r²SCAN+rVV10 gives the clean InP(110) surface after uptake of 10.9 Cl atoms/nm² (in-plane supercell area: 1.47 nm2) (remark: a rebuilt layer, which a real surface needn't reach; from a provisional projection) an average ICOHP of the Cl-In bonds for added Cl coordinated to 2 In of -3.15 eV.